## orthorhombic Rh4Cu3Ag2 (Imm2)
r2SCAN results
near-Fermi-level density of states (DOS, window half-width ≈ 0.4 eV): 1.099 states/eV per atom
mixing energy relative to Rh4Cu5 and Rh4Ag5 in the I4/mmm structure: 33.40 meV/atom

## BaNi3P2 (C2/m)
r²SCAN+rVV10 results
near-Fermi-level density of states (DOS, window half-width ≈ 0.4 eV): 0.637 states/eV per atom